Computed values

[HSE06] magnesium monoxide in Fm-3m, Li(Mg)–Ti(Mg) complex, charge 0, spin 1/2, about Cs symmetry, nucleus: O with 1 Ti at 1.97 Å, 4 Mg at 2.08 to 2.18 Å and 1 Li at 2.24 Å, 1.97 Å from the atom with the most spin: l = 1 component of the spin population in the atom's PAW sphere = -0.012 electrons
[HSE06] beta-gallium sesquioxide in C2/m, Be(Ga)–V(O) complex, charge 0, spin 1/2, on the Ga site with 4 O at a mean 1.84 Å and the O site with 3 Ga at a mean 1.91 Å, about Cs symmetry, nucleus: O with 4 Ga at 1.88 to 2.07 Å, 2.06 Å from the atom with the most spin (remark: this charge is never the stable one): l = 1 component of the spin population in the atom's PAW sphere = 0.043 electrons
[HSE06] low quartz (silicon(IV) oxide), Ge(Si)–Na(i) complex, charge 0, spin 1/2, about C1 symmetry, nucleus: O with 1 Si at 1.60 Å, 1 Ge at 1.85 Å and 1 Na at 2.19 Å, 1.85 Å from the atom with the most spin (remark: this charge is never the stable one): l = 1 component of the spin population in the atom's PAW sphere = 0.021 electrons
[HSE06] α-quartz germanium(IV) oxide in P3_121, F(O)–Si(Ge) complex, charge 0, spin 1/2, about C1 symmetry, nucleus: O with 2 Ge at 1.74 to 1.75 Å, 3.37 Å from the atom with the most spin (remark: this charge is never the stable one): l = 1 component of the spin population in the atom's PAW sphere = 0.002 electrons
[HSE06] wurtzite GaN in P63mc, F on N's site next to Li on Ga's site, charge +1, spin 1/2, about Cs symmetry, nucleus: N with 4 Ga at 1.94 to 1.95 Å, 3.0 Å from the atom with the most spin: l = 1 component of the spin population in the atom's PAW sphere = 0.037 electrons
[HSE06] α-Al2O3 in R-3c, Cl on O's site next to interstitial O, charge 0, spin 1/2, about C1 symmetry, nucleus: O with 3 Al at 1.81 to 1.98 Å and 1 O at 1.86 Å, part of the defect, 1.86 Å from the atom with the most spin (remark: this charge is never the stable one): l = 1 component of the spin population in the atom's PAW sphere = 0.406 electrons
[HSE06] monoclinic hafnium(IV) oxide in P2_1/c, In(Hf)–N(O) complex, charge +3, spin 1/2, on the O site with 3 Hf at a mean 2.08 Å, about C1 symmetry, nucleus: O with 1 N at 1.37 Å and 3 Hf at 2.24 to 2.38 Å, 1.37 Å from the atom with the most spin: l = 1 component of the spin population in the atom's PAW sphere = 0.079 electrons
[HSE06] ordered Hf0.5Zr0.5O2 in Pc, Mg(Hf)–H(i) complex, polar orthorhombic phase, Hf and Zr in alternate (001) planes, charge 0, spin 1/2, about C1 symmetry, nucleus: O with 1 Mg at 2.10 Å, 1 Hf at 2.27 Å and 1 Zr at 2.27 Å, with the most spin (remark: this charge is never the stable one): l = 1 component of the spin population in the atom's PAW sphere = 0.679 electrons
[HSE06] B4 zinc monoxide, Rh(Zn), charge +2, spin 1/2, about Cs symmetry, nucleus: O with 1 Rh at 1.89 Å and 3 Zn at 2.06 to 2.11 Å, 1.89 Å from the atom with the most spin: l = 1 component of the spin population in the atom's PAW sphere = 0.057 electrons
[HSE06] wurtzite AlN in P63mc, Y on Al's site next to Zn on Al's site, charge 0, spin 1/2, about Cs symmetry, nucleus: N with 2 Al at 1.86 to 1.87 Å, 1 Zn at 2.07 Å and 1 Y at 2.17 Å, with the most spin: l = 1 component of the spin population in the atom's PAW sphere = 0.417 electrons
[HSE06] monoclinic ZrO2 in P21/c, Hf on Zr's site next to Ti on Zr's site, charge -1, spin 1/2, about C1 symmetry, nucleus: O with 1 Ti at 2.03 Å and 2 Zr at 2.04 to 2.11 Å, 2.03 Å from the atom with the most spin: l = 1 component of the spin population in the atom's PAW sphere = -0.003 electrons
[HSE06] h-BN in P63/mmc, Be on B's site next to Be on B's site, at the measured lattice, charge +1, spin 3/2, about C1 symmetry, nucleus: N with 1 B at 1.43 Å and 2 Be at 1.58 to 1.62 Å, with the most spin: l = 1 component of the spin population in the atom's PAW sphere = 0.509 electrons